We ran r2SCAN molecular dynamics on one impact of a neutral 35 eV Ar atom on Si₀.₅Ge₀.₅(100)-p(2×2) (clean, buckled dimers) (incident along the normal, aimed at a point 0.1 Å from the highest atom, which is Ge, on a line that passes 0.09 Å from Ge at the top and 1.84 Å from Ge 1.7 Å below the top, slab at 0 K) (remark: one trajectory, not a mean) and found that its minimum projectile–Ge separation during the impact is 1.39 angstrom, its minimum projectile–Si separation during the impact is 3.16 angstrom, its maximum recoil energy of any Si target atom is 8.28 eV and its maximum recoil energy of any Ge target atom is 29.65 eV.